Calculated properties

calcium nickel iridium silicide (Ca2Ni3IrSi4) in #115 / r2SCAN / plasma frequency: 4.35 eV / rms Fermi velocity: 5.51 ×10⁵ m/s / resistivity times mean free path: 14.9 ×10⁻¹⁶ Ω m² / lowest plasma frequency: 2.45 eV / highest plasma frequency: 5.04 eV / resistivity times mean free path along best axis: 11.0 ×10⁻¹⁶ Ω m²
PaCoAu in Cmcm / r2SCAN / plasma frequency: 4.04 eV / rms Fermi velocity: 4.00 ×10⁵ m/s / resistivity times mean free path: 12.7 ×10⁻¹⁶ Ω m² / lowest plasma frequency: 1.90 eV / highest plasma frequency: 5.04 eV / resistivity times mean free path along best axis: 8.31 ×10⁻¹⁶ Ω m²
magnesium manganese germanide (MgMnGe) in #129 / r2SCAN / plasma frequency: 1.87 eV / rms Fermi velocity: 2.85 ×10⁵ m/s / resistivity times mean free path: 42.4 ×10⁻¹⁶ Ω m² / lowest plasma frequency: 1.73 eV / highest plasma frequency: 1.94 eV / resistivity times mean free path along best axis: 42.2 ×10⁻¹⁶ Ω m²
Sc4GeAsSe2 in #10 / r2SCAN / plasma frequency: 3.72 eV / rms Fermi velocity: 6.54 ×10⁵ m/s / resistivity times mean free path: 23.5 ×10⁻¹⁶ Ω m² / lowest plasma frequency: 3.60 eV / highest plasma frequency: 3.79 eV / resistivity times mean free path along best axis: 22.7 ×10⁻¹⁶ Ω m²
Ti4Pt2Cu3 intermetallic in #164 / r2SCAN / plasma frequency: 2.82 eV / rms Fermi velocity: 2.41 ×10⁵ m/s / resistivity times mean free path: 16.5 ×10⁻¹⁶ Ω m² / lowest plasma frequency: 2.02 eV / highest plasma frequency: 3.14 eV / resistivity times mean free path along best axis: 13.8 ×10⁻¹⁶ Ω m²
CoRhSn4 in I4/mcm / r2SCAN / plasma frequency: 2.72 eV / rms Fermi velocity: 3.65 ×10⁵ m/s / resistivity times mean free path: 29.4 ×10⁻¹⁶ Ω m² / lowest plasma frequency: 2.60 eV / highest plasma frequency: 2.78 eV / resistivity times mean free path along best axis: 27.1 ×10⁻¹⁶ Ω m²
MgAg4Sb2 in R-3m / r2SCAN / plasma frequency: 3.37 eV / rms Fermi velocity: 6.66 ×10⁵ m/s / resistivity times mean free path: 32.1 ×10⁻¹⁶ Ω m² / lowest plasma frequency: 3.05 eV / highest plasma frequency: 3.93 eV / resistivity times mean free path along best axis: 28.0 ×10⁻¹⁶ Ω m²
Y3Mg3RhCuAl in #174 / r2SCAN / plasma frequency: 3.20 eV / rms Fermi velocity: 3.09 ×10⁵ m/s / resistivity times mean free path: 18.2 ×10⁻¹⁶ Ω m² / lowest plasma frequency: 2.54 eV / highest plasma frequency: 4.22 eV / resistivity times mean free path along best axis: 10.9 ×10⁻¹⁶ Ω m²
Ta3Cr8Al in P3m1 / r2SCAN / plasma frequency: 2.85 eV / rms Fermi velocity: 2.89 ×10⁵ m/s / resistivity times mean free path: 19.1 ×10⁻¹⁶ Ω m² / lowest plasma frequency: 2.33 eV / highest plasma frequency: 3.08 eV / resistivity times mean free path along best axis: 17.6 ×10⁻¹⁶ Ω m²
Ta5Nb4Au in P4/mmm / r2SCAN / plasma frequency: 5.62 eV / rms Fermi velocity: 4.70 ×10⁵ m/s / resistivity times mean free path: 7.75 ×10⁻¹⁶ Ω m² / lowest plasma frequency: 4.28 eV / highest plasma frequency: 6.18 eV / resistivity times mean free path along best axis: 6.37 ×10⁻¹⁶ Ω m²
Y3PdPtAgIn3 in #174 / r2SCAN / plasma frequency: 3.64 eV / rms Fermi velocity: 4.97 ×10⁵ m/s / resistivity times mean free path: 20.8 ×10⁻¹⁶ Ω m² / lowest plasma frequency: 2.76 eV / highest plasma frequency: 4.96 eV / resistivity times mean free path along best axis: 12.1 ×10⁻¹⁶ Ω m²
strontium silicide (Sr4Si23) in #223 / r2SCAN / plasma frequency: 1.96 eV / rms Fermi velocity: 2.56 ×10⁵ m/s / resistivity times mean free path: 35.5 ×10⁻¹⁶ Ω m²